With LDA, we obtain for NbCrBa2O6 (space group Fm-3m, No. 225) (remark: not the ground state) a highest spin moment of any atom of 2.650 Bohr magnetons.
With PBEsol, we obtain for ordered TiSi0.5Ge0.5O4 (space group I-4m2, No. 119) an E_f of -2.58 eV per atom.
With PBEsol, we obtain for WCrV (space group I4mm, No. 107) an E_f of -0.06 eV per atom.
With HSE06, we obtain for PtPd2Fe (space group P4/mmm, No. 123) a theoretical VBM–CBM gap of 0.00 eV.
Calculations on Ni2InSn (space group P63/mmc) with LDA yield a theoretical VBM–CBM gap of 0.00 eV.
Calculations on InAlGa2PSb3 (space group Cm) with HSE06 yield a theoretical VBM–CBM gap of 0.64 eV.
With r²SCAN, we obtain for In2Cd3Zn2S8 (space group F222, No. 22) an average distance between Cd and its 4 nearest neighbours of 2.538 Å.
Calculations on ordered Mg0.4Cd0.6Te (space group R3m, No. 160) ((10-10) biaxial strain, ε∥ = -3%, ε⊥ = 0) with PBEsol (remark: without LO-TO splitting) yield a highest-frequency Γ mode without LO–TO splitting of 288 1/cm.
With PBEsol, we obtain for RuWSi2 (space group P-6m2, No. 187) a cell volume per atom of 14.2 Å³ per atom.
Calculations on RhMoNb6 (space group Cmmm, No. 65) with HISS yield an electronic density of states near the Fermi level (within about 0.2 eV) of 0.524 states/eV per atom.
Calculations on ordered Zr0.5Ti0.5NiGe2 (space group P4mm, No. 99) with rev-vdW-DF2 yield a cell volume per atom of 15.5 Å³ per atom.
With optPBE-vdW, we obtain for LaPdGeO (space group P4/nmm) an E_f of -1.58 eV per atom.